First-principles data

At the rVV10 level, a C-for-Ge substitution (C_Ge) in orthorhombic copper germanate (site fraction 1/6) (remark: not the ground state) shows a net magnetic moment of the simulation cell (spin only) of 6 μ_B and a largest single-site spin moment (m_max) of 0.643 μ_B.
At the DFT (PBEsol) level, a neutral Bi-on-Se antisite (Bi_Se) in bismuth selenide (space group No. 167) (30-atom host supercell) (remark: doubtful) shows a net magnetic moment of the simulation cell (spin only) of 0.333 μ_B and a largest single-site spin moment (m_max) of 0.084 μ_B.
According to DFT (PBEsol), a Pb-for-In substitution (Pb_In) in AgCd2InS4 (space group No. 121) (site fraction 1/5) (remark: doubtful: the moment doesn't fit the electron count, so bands are partly filled on this k-mesh) has a net magnetic moment of the simulation cell (spin only) of 0.750 μ_B and a largest single-site spin moment (m_max) of 0.105 μ_B.
At the r2SCANh level, an In-for-Sn substitution (In_Sn) in Cs2SnCl3Br (space group No. 107) (site fraction 1/5) shows a net magnetic moment of the simulation cell (spin only) of 1 μ_B and a largest single-site spin moment (m_max) of 0.393 μ_B.
According to DFT (PBEsol), a Co-for-Mg substitution (Co_Mg) (site 1 of 2) in magnesium orthovanadate (space group No. 64) (site fraction 1/6) has a net magnetic moment of the simulation cell (spin only) of 3 μ_B and a largest single-site spin moment (m_max) of 2.442 μ_B.
At the DFT-LDA level, a neutral missing Cl atom (v_Cl) (site 1 of 2) in KNa2YCl6 (space group No. 146) (30-atom host supercell) shows a net magnetic moment of the simulation cell (spin only) of 1 μ_B and a largest single-site spin moment (m_max) of 0.222 μ_B.
At the HSE06 hybrid DFT level, a neutral Ba-on-La antisite (Ba_La) in BaLaFeO4 (space group No. 107) (35-atom host supercell) shows a net magnetic moment of the simulation cell (spin only) of 24 μ_B and a largest single-site spin moment (m_max) of 4.061 μ_B.
At the TASK level, a Na-for-Mg substitution (Na_Mg) in LiNbO3-type magnesium titanate (site fraction 1/8) shows a net magnetic moment of the simulation cell (spin only) of 1 μ_B and a largest single-site spin moment (m_max) of 0.127 μ_B.
According to DFT-LDA, a Se-for-S substitution (Se_S) (site 1 of 2) in Mg5MnS6 (space group No. 12) (4.17% Se doping) has a net magnetic moment of the simulation cell (spin only) of 20 μ_B and a largest single-site spin moment (m_max) of 4.699 μ_B.
According to AM05, a Nb-for-Sc substitution (Nb_Sc) (13-fold site) in Sc3CoAu2 (space group No. 123) (site fraction 1/12) (remark: doubtful) has a net magnetic moment of the simulation cell (spin only) of 0.005 μ_B.
According to r2SCAN meta-GGA, a Br-for-Mg substitution (Br_Mg) in magnesium acetylide (space group No. 136) (site fraction 1/16) has a net magnetic moment of the simulation cell (spin only) of 1 μ_B and a largest single-site spin moment (m_max) of 0.259 μ_B.
According to DFT (PBEsol), a Ti-for-Nb substitution (Ti_Nb) in KSrNb2O6F (space group No. 71) (site fraction 1/8) (remark: doubtful) has a net magnetic moment of the simulation cell (spin only) of 0.298 μ_B and a largest single-site spin moment (m_max) of 0.033 μ_B.
At the r2SCAN+rVV10 level, a Sr-for-In substitution (Sr_In) in pyrochlore indium germanate (site fraction 1/8) shows a net magnetic moment of the simulation cell (spin only) of 1 μ_B and a largest single-site spin moment (m_max) of 0.074 μ_B.
At the r2SCAN meta-GGA level, Se substituting for Cu in delafossite ScCuO2 (space group R-3m) (1 in 7) shows a net magnetic moment of the simulation cell (spin only) of 1 μ_B and a largest single-site spin moment (m_max) of 0.181 μ_B.
At the r2SCAN meta-GGA level, a Ru-for-In substitution (Ru_In) (site 2 of 3) in In2AlP3 (space group No. 5) (site fraction 1/16) shows a net magnetic moment of the simulation cell (spin only) of 1 μ_B and a largest single-site spin moment (m_max) of 0.476 μ_B.
At the r2SCAN meta-GGA level, a Si-for-Ga substitution (Si_Ga) (site 3 of 8) in Ga8Se5S3 (space group No. 156) (4.17% Si doping) (remark: doubtful) shows a net magnetic moment of the simulation cell (spin only) of 0.001 μ_B and a largest single-site spin moment (m_max) of 0.000 μ_B.